Simulation summary

amorphous InGaZnO4 of low density (4.75 g/cm³), O atom (bonded to 1 In and 2 Ga; 2.80 Å from the defect) at an O vacancy holding one H (charge +1; as H on metal; the missing O was bonded to 2 In and 1 Ga; nearest metals Ga at 1.8 Å, In at 2.3 Å, In at 2.7 Å, Zn at 3.2 Å and In at 3.5 Å)
functional: HSE06 on r2SCAN geometries
remark: such values missed their lab check; a learned potential made the glass
quadrupole coupling C_Q of ¹⁷O: 5.74 MHz

amorphous In-Ga-Zn oxide (In:Ga:Zn = 3:1:1), O atom (bonded to 2 In and 1 Ga; 2.43 Å from the defect) at interstitial H (charge -1; as H on metal; nearest metals Zn at 1.6 Å, Zn at 1.7 Å, In at 2.6 Å, In at 2.7 Å and In at 3.5 Å)
functional: LAK on r2SCAN geometries
remark: such values missed their lab check; a learned potential made the glass; usually not the lowest form at this charge; includes a lasting rearrangement of the glass
quadrupole coupling C_Q of ¹⁷O: 2.67 MHz

amorphous mixed oxide of indium, gallium and zinc in the atomic proportions 5:1:3, O atom (bonded to 1 In, 1 Ga and 1 Zn at 1.88 to 2.11 Å), defect-free, quenched sample 3
functional: LAK on r2SCAN geometries
remark: such values missed their lab check; a learned potential made the glass
quadrupole coupling C_Q of ¹⁷O: 5.25 MHz

amorphous In-Ga-Zn oxide (In:Ga:Zn = 4:1:1), O atom (of a hydroxyl; neighbours In at 2.16 Å (which has 6 O), Zn at 2.21 Å (5 O), In at 2.40 Å (5 O); H at 1.002 Å; 1.0 Å from the defect) at interstitial H (charge -1; as a hydroxyl; nearest metals In at 2.6 Å, In at 2.6 Å, Zn at 2.7 Å, In at 2.8 Å and In at 2.8 Å)
functional: LAK on r2SCAN geometries
remark: such values missed their lab check; a learned potential made the glass; metals trap two of the electrons, and in HSE06 such forms are almost never as stable as charge +1
quadrupole coupling C_Q of ¹⁷O: -3.08 MHz
field-gradient asymmetry η: 0.49

amorphous Ga-Zn oxide (Ga:Zn = 1:2), O atom (bonded to 4 Zn at 1.93 to 2.13 Å), defect-free, quenched sample 1
functional: r2SCAN with semicore states
remark: such values missed their lab check; a learned potential made the glass
quadrupole coupling C_Q of ¹⁷O: -2.19 MHz

amorphous In-Ga-Zn oxide (In:Ga:Zn = 10:1:1), O atom (bonded to 4 In; 3.13 Å from the defect) at an O vacancy holding one H (charge +1; as H on metal; the missing O was bonded to 4 In; nearest metals In at 2.2 Å, In at 2.2 Å, In at 2.3 Å, In at 2.3 Å and In at 3.4 Å)
functional: HSE06 on r2SCAN geometries
remark: such values missed their lab check; a learned potential made the glass
quadrupole coupling C_Q of ¹⁷O: -1.98 MHz

amorphous In-Ga-Zn oxide (In:Ga:Zn = 1:1:4), O atom (bonded to 1 Ga and 3 Zn; 3.17 Å from the defect) at interstitial H (charge -1; as H on metal; nearest metals Zn at 1.7 Å, In at 2.0 Å, Zn at 2.4 Å, Zn at 3.1 Å and Ga at 3.3 Å)
functional: LAK on r2SCAN geometries
remark: such values missed their lab check; a learned potential made the glass; usually not the lowest form at this charge
quadrupole coupling C_Q of ¹⁷O: 2.22 MHz

non-crystalline In2O3, O atom (bonded to 4 In; 2.54 Å from the defect) at interstitial H (charge -1; as H on metal; nearest metals In at 1.9 Å, In at 1.9 Å, In at 2.7 Å, In at 2.7 Å and In at 3.4 Å)
functional: LAK on r2SCAN geometries
remark: such values missed their lab check; a learned potential made the glass; usually not the lowest form at this charge; includes a lasting rearrangement of the glass
quadrupole coupling C_Q of ¹⁷O: -2.28 MHz

amorphous mixed oxide of indium, gallium and zinc in the atomic proportions 1:3:2, O atom (bonded to 1 Ga and 3 Zn; 3.32 Å from the defect) at an O vacancy (charge +2; the missing O was bonded to 1 In, 1 Ga and 2 Zn; nearest metals In at 2.4 Å, Zn at 2.5 Å, Zn at 2.8 Å, Ga at 3.0 Å and Ga at 3.3 Å)
functional: HSE06 on r2SCAN geometries
remark: such values missed their lab check; a learned potential made the glass; the sign means little, as η is near 1
quadrupole coupling C_Q of ¹⁷O: 4.17 MHz

indium zinc oxide (amorphous, 1 In per 3 Zn), O atom (bonded to 1 In and 3 Zn; 2.92 Å from the defect) at an O vacancy holding two H (charge +2; as one H on metal and a hydroxyl; the missing O was bonded to 3 In and 1 Zn; nearest metals Zn at 2.1 Å, In at 2.1 Å, In at 2.2 Å, In at 2.7 Å and Zn at 2.8 Å)
functional: HSE06 on r2SCAN geometries
remark: such values missed their lab check; a learned potential made the glass
quadrupole coupling C_Q of ¹⁷O: 2.67 MHz

amorphous mixed oxide of indium, gallium and zinc in the atomic proportions 2:1:3, O atom (bonded to 1 In, 1 Ga and 2 Zn; to 1 Ga and 2 Zn without the defect; 3.71 Å from the defect) at an O vacancy (charge +2; the missing O was bonded to 1 In, 1 Ga and 2 Zn; nearest metals Zn at 1.8 Å, In at 2.1 Å, Zn at 2.5 Å, Ga at 2.7 Å and Zn at 3.1 Å)
functional: HSE06 on r2SCAN geometries
remark: such values missed their lab check; a learned potential made the glass; includes a lasting rearrangement of the glass
quadrupole coupling C_Q of ¹⁷O: -2.15 MHz